{"formula": "NiSi2", "case": "A step (close-packed, with a square microfacet) on the (111) surface, fluorite structure, unreconstructed, one layer high", "xc": "LDA on rescaled PBEsol geometries", "remark": "not checked against measurements; not resolved from the numerical error", "A in the step energy per length β(w) = β_0 + A/w² (w = terrace width) [meV Å]": -817}